Calculated properties

compound; case; functional; remark; result
hydroxylated rutile SnO2(110), with 4.7 terminal OH and 4.7 bridging OH per nm²; Zn atom (bonded to 5 O and Sn of the surface) of the adsorbed product of the step O-H* + O-ZnEt* → (O)2Zn* + C2H6 (earlier: ZnEt2 binds at O-H and loses Et as C2H6), coverage 0.78 per nm²; HSE06 ΔSCF on r2SCAN+rVV10 geometries; "its lab check passed, but had no case like this; its calibration, in a metal, may not carry over; the product may have lower forms"; Zn 2p3/2 binding energy (referenced to the vacuum level of the adsorbate-free surface, calibrated to one measured line) 1028.06 eV
hydroxylated wurtzite ZnO(0001) with a bridging OH density of 5.6 × 10¹⁴ cm⁻²; "surface Zn atom (bonded to 4 O; 1.3 Å below the adsorbate-free surface's top heavy atom; one of 2 alike) beside the adsorbed product of the step OH* + H2S → SH* + H2O, surface coverage 0.92 nm⁻²"; r2SCAN ΔSCF on r2SCAN+rVV10 geometries; "its lab check passed, but had no case like this; the slab has an unscreened polarization field; the slab's own field lowers the top's lines by roughly 0.2 eV against the substrate's; its calibration, in a metal, may not carry over; the product may have lower forms"; Zn 2p3/2 binding energy (referenced to the vacuum level of the adsorbate-free surface, calibrated to one measured line) 1024.70 eV
AlN(0001) with a 3:4 ratio of adsorbed F to top-layer Al; "Zn atom (in C2H5Zn; bonded to C, and to 3 F of the surface) of reacted ZnEt2 (split into C2H5Zn (on F) and C2H5 (on Al)), surface coverage 1.00 nm⁻²"; PBEsol ΔSCF on r2SCAN+rVV10 geometries; "its lab check passed, but had no case like this; the slab has an unscreened polarization field; the slab's own field lowers the top's lines by roughly 0.55 eV against the substrate's; its calibration, in a metal, may not carry over; other products may be lower"; Zn 2p3/2 binding energy (referenced to the vacuum level of the adsorbate-free surface, calibrated to one measured line) 1027.82 eV
amorphous InGaZnO4 bearing 6.9 OH groups per square nanometer; "surface Zn atom (bonded to 3 O, and to N of the adsorbate; 1.0 Å below the adsorbate-free surface's top heavy atom) beside intact adsorbed (3-dimethylaminopropyl)dimethylindium, surface coverage 0.86 nm⁻²"; HSE06 ΔSCF on r2SCAN+rVV10 geometries; "its lab check passed, but had no case like this; one small patch, and a learned potential made the glass; the surface is metastable, as it has a lower form; partly dissociated, with a bond stretched by over 18%; its calibration, in a metal, may not carry over; a bond of the surface opens"; Zn 2p3/2 binding energy (referenced to the vacuum level of the adsorbate-free surface, calibrated to one measured line) 1026.18 eV
fully NH-covered TiN(111), with NH on the N sites that continue the bulk lattice; "Zn atom (in C2H5Zn; bonded to C, and to 3 N of the surface) of the adsorbed product of the step N-H* + ZnEt2 → N-ZnEt* + C2H6, surface coverage 1.08 nm⁻²"; RPBE ΔSCF on r2SCAN+rVV10 geometries; "its lab check passed, but had no case like this; an idealized termination; its calibration, in a metal, may not carry over; the product may have lower forms; the hole is probably overscreened in this small cell"; EB(Zn 2p3/2) (EF = 0, calibrated to one experimental line) 1021.70 eV
bare (110) surface of rutile TiO2; "Zn atom (in C2H5Zn; bonded to C, and to 2 O of the surface) of the adsorbed product of the step ZnEt2 → ZnEt* + Et*, surface coverage 0.87 nm⁻²"; PBEsol ΔSCF on r2SCAN+rVV10 geometries; "its lab check passed, but had no case like this; its calibration, in a metal, may not carry over; the product may have lower forms"; Zn 2p3/2 binding energy (referenced to the vacuum level of the adsorbate-free surface, calibrated to one measured line) 1027.60 eV
SiO2(101) (α-cristobalite, single SiOH: 4.9 nm⁻²); Zn atom (bonded to 2 O of the surface) of the adsorbed product of the step O-ZnCl* + H → O-Zn* + HCl (earlier: ZnCl2 binds at O-H and loses Cl as HCl), surface coverage 0.61 nm⁻²; PBEsol ΔSCF on r2SCAN+rVV10 geometries; "its lab check passed, but had no case like this; its calibration, in a metal, may not carry over; the product may have lower forms; about the mean of a spin-split line"; Zn 2p3/2 binding energy (referenced to the vacuum level of the adsorbate-free surface, calibrated to one measured line) 1028.43 eV